Simulation summary

Q: What does HSE06 hybrid DFT give for an Al atom (bonded to 5 O at 1.79 to 2.05 Å; 2.1 Å from the defect's centre; 2.0 Å into the amorphous Al2O3 from the interface) at an O vacancy (charge +2; 2.8 Å into the amorphous Al2O3 from the interface) in a stack of Al₂O₃ on (001) silicon (remark: one small model of the interface; includes a wider rearrangement of the stack)?
A: The q_Al (IAO, ground state) is 1.35 e.

Task: estimate the transition-state theory on r²SCAN+rVV10 result for the reaction Ge-Se + H2S → Ge-SH + H-Se of one molecule with one Ge-Se bond in a-GeSe₂ (at one 2.4 Å bond picked for a low transition state, with the attacked Ge bonded to 4 Se, and the leaving Se to 2 Ge at an angle of 81° to the bond) (remark: not checked against measurements; a learned potential made the glass; no tunnelling or back reaction).
Answer: decadic logarithm of the kinetic prefactor in s⁻¹ with the zero-point vibrational term at 25 °C 12.9, intrinsic rate constant at 400 °C with the molecule in place at the bond (log10 of the value in s⁻¹) 4.4, log₁₀ of the pseudo-first-order rate constant per bond in s⁻¹, in equilibrium with gas at 1 bar and 400 °C 0.4, decadic logarithm of the kinetic prefactor in s⁻¹ with the zero-point vibrational term at 400 °C 12.3, intrinsic rate constant at 900 °C with the molecule in place at the bond (log10 of the value in s⁻¹) 7.6 and log₁₀ of the pseudo-first-order rate constant per bond in s⁻¹, in equilibrium with gas at 1 bar and 900 °C 2.6

Q: What does HSE06 on r²SCAN geometries give for a Ga atom (neighbours O at 1.77, 1.80 and 1.83 Å; nearest metal Ga at 3.09 Å; 1.73 Å from the defect) at an O vacancy (charge +1; the missing O was bonded to 2 Ga and 1 Zn; nearest metals Ga at 1.7 Å, Ga at 1.7 Å, Zn at 2.1 Å, Zn at 3.6 Å and Zn at 3.8 Å) in amorphous Ga-Zn mixed oxide with a molar Ga-to-Zn ratio of 2:1 (remark: a learned potential made the glass; this form is never the stable one in HSE06)?
A: The s contribution to the local spin moment in the PAW sphere is 0.019 electrons, the n_p↑ − n_p↓ within the atomic PAW sphere is 0.047 electrons and the n_d↑ − n_d↓ in the atom's PAW sphere is 0.014 electrons.

Task: estimate the ωB97M-V/SMD//B3LYP-D4 result for the second saddle point along the path for aqueous-phase Si–N cleavage by H₂PO₄⁻ in a Si(NHSiH₃)(NH₂)₂–NH₂ cluster representing silicon nitride (3 further explicit waters, etchant at 1 mol/L, associative path; at this point: Si-N breaks).
Answer: bond order (Wiberg) of the Si–N linkage to the departing fragment 0.14, net atomic charge of the silicon centre from intrinsic atomic orbitals 1.76 e and IAO charge on the leaving N -0.84 e

Task: estimate the ωB97M-V/C-PCM//B3LYP-D4 result for the aqueous oxidation of the Si-Si bond of Si(NH2)3-SiH3 (a cluster model of silicon-rich nitride) by H2O2 (3 further explicit waters, etchant at 1 mol/L, multistep oxidation) (remark: this method missed its lab check).
Answer: largest free energy barrier at 25 °C measured from the reactants or any preceding minimum 52.6 kJ mol⁻¹ and log₁₀(k_TST/s⁻¹) per bond (25 °C, [etchant] = 1 M) 3.6

Q: What does r²SCAN+rVV10 give for a shorted capacitor of tetragonal (P4mm) PbZr0.5Ti0.5O3 (001) between Rh-ended RhAl(001) electrodes (17 cation planes thick, ending in PbO, ordered alloy, CsCl-type RhAl strained to fit the film, abrupt single-domain model, planes counted from the interface that the polarization points away from) (remark: not checked against measurements; the electrode is strained by up to 5.2%)?
A: The layer-averaged cation Bader charge (cation layer 1) is 1.35 e, the layer-averaged cation Bader charge (cation layer 2) is 2.45 e, the layer-averaged cation Bader charge (cation layer 3) is 1.40 e, the layer-averaged cation Bader charge (cation layer 4) is 2.46 e, the layer-averaged cation Bader charge (cation layer 5) is 1.40 e and the layer-averaged cation Bader charge (cation layer 6) is 2.46 e.

Q: What does r2SCAN meta-GGA give for amorphous TaB₂ with one added Pt atom (relaxed from the largest voids, mean over sites) (remark: this method missed its lab check; a learned potential made the glass; some hops end in hardly any well; single hops understate the barrier to diffusion)?
A: The E_m of the easiest single hop is 2.05 eV and the solution energy at the transition state of the lowest-barrier hop (bulk Pt reference) is 2.53 eV.

Q: What does r2SCAN meta-GGA give for a complex of a substitutional silicon impurity and a substitutional indium impurity in germanium (Ge) (at the measured lattice, charge -1, C3v symmetry, local vibrational mode: the highest of 2, 2-fold degenerate)?
A: The mode kinetic energy fraction on the defect Si is 0.79, the kinetic energy fraction of the mode localised on the largest contributor of the 3 Ge neighbours at 2.38 Å from the defect Si is 0.07, the squared amplitude of the normalized mass-weighted eigenvector on a Ge atom 2.38 Å from the defect Si, 2nd largest of 3 such values is 0.07 and the 3rd largest fractional contribution to the mode kinetic energy among the 3 Ge neighbors 2.38 Å away from the Si of the defect is 0.07.

Task: estimate the r2SCAN meta-GGA result for bromine hopping between interstitial positions in tantalum mononitride (TaN) (space group #189) (at rest Br takes a site of N and pushes that atom out) (remark: not checked against measurements; the small cell strains the interstitial, raising its energy; the small cell strains the saddle, raising its energy; a lower path may have been missed).
Answer: migration energy for three-dimensional diffusion excluding zero-point energy 4.86 eV and migration energy for three-dimensional diffusion including zero-point energy 4.85 eV

Q: What does r²SCAN+rVV10 give for a surface O atom (bonded to 3 W, and to Mo of the adsorbate; 0.1 Å above the adsorbate-free surface's top heavy atom) beside reacted Mo(CO)6 (split into C5MoO5 (on O) and CO (on W)) on W(110), with half a layer of O in threefold hollows (2×1) (coverage 0.88 per nm²) (remark: other products may be lower)?
A: The shortest O-W bond distance is 2.06 angstrom, the length of the longest oxygen–tungsten bond is 2.11 angstrom and the substrate–adsorbate bond distance d(O–Mo) is 2.24 angstrom.

Task: estimate the optB88-vdW//rev-vdW-DF2 result for loss of one H atom from adsorbed AlHF₂ to the surface, forming AlF₂* and H*, on Al-terminated Ni₂Al₃(101̄1) (remark: the same calculation in rev-vdW-DF2 missed its lab check).
Answer: forward barrier E_a,fwd, referenced to the adsorbed reactant 0.51 eV and transition-state energy relative to the gas-phase reactant -1.92 eV

Task: estimate the r²SCAN on HSE06 geometries result for a complex of a tungsten substitutional on hafnium and a magnesium substitutional on hafnium in monoclinic hafnia (space group #14) (charge -1, spin 1/2, about C1 symmetry, nucleus: Mg with 7 O at 2.04 to 2.46 Å, part of the defect, 3.19 Å from the atom with the most spin).
Answer: ²⁵Mg quadrupolar coupling constant C_Q 5.76 MHz and integrated spin magnetization in the atom's Voronoi volume 0.002 electrons